RuAl (CsCl structure) Σ3 (112)[1-10] STGB containing Ni substituted for Al, solute concentration per unit boundary area: 1.15 nm⁻²
functional: r2SCAN meta-GGA
remark: not checked against measurements; a lower, rearranged form isn't counted
minimum E_seg with respect to an equivalent bulk RuAl site (negative if bound): -0.23 eV